ordered Ga0.8Al0.2Sb (I-4); PET-MAD-S 1.6 (machine-learned potential); E_f -0.24 eV atom⁻¹
Ni2In-type Cu2In; PET-MAD-S 1.6 (machine-learned potential); E_f 0.07 eV atom⁻¹ [measured: formation enthalpy = -24 kJ/mol, or -0.0829 eV/atom (η)]
NaCoGeO4 (P6222); PBE+U; E_f -1.76 eV atom⁻¹
GeCSi6 (Cm); r2SCAN meta-GGA; E_f 0.18 eV atom⁻¹
NaLaSn2O6 (I-42m); RPBE (remark: doubtful: it includes the strain energy of another functional's geometry); E_f -1.89 eV atom⁻¹
Ti3SiO8 (R-3); DFT (PBE); E_f -2.68 eV atom⁻¹
Nb4P2O (P-6m2); MACE-MPA-0 (machine-learned potential); E_f -0.82 eV atom⁻¹
ordered InSbSe0.5S0.5Te2 (Imm2); PET-OMat-S (machine-learned potential); E_f -0.13 eV atom⁻¹
Ba3HfTi2O9 (Cmmm); DFT (PBEsol); E_f -3.28 eV atom⁻¹
CrHg6 (Fm-3m); DFT (PBEsol); E_f 0.20 eV atom⁻¹
Rb5Sr2Bi3 (I4/mmm); DFT (PBEsol); E_f -0.53 eV atom⁻¹
ZnGa2Se4 (Aem2); PET-OMat-S (machine-learned potential); E_f -0.63 eV atom⁻¹
In3Ag5O4 (C2/m); PBE+D3(BJ) (remark: doubtful: it includes the strain energy of another functional's geometry); E_f -0.16 eV atom⁻¹
ZrGeTe4 (Cmc21); rev-vdW-DF2; E_f -0.52 eV atom⁻¹
Mo3IrPt2Si3 (P3m1); PET-OMat-S (machine-learned potential); E_f -0.15 eV atom⁻¹
ordered In0.5Al0.5As0.5Sb0.5 (P3m1); PBE+D3(BJ); E_f -0.16 eV atom⁻¹